First-principles data

According to DFT (r2SCAN), MgHfIr2 (space group Fm-3m) has a shear modulus μ of 108 GPa and a Young modulus of 276 GPa.